DFT results

With PBEsol, we obtain for Ru₁₀CuRh₅Pt₄ in P3m1 (distant dopant pair) an electronic density of states near the Fermi level (within about 0.4 eV) of 1.119 states/eV per atom and a pair interaction energy E_int (negative values indicate attraction) of 0.000 eV.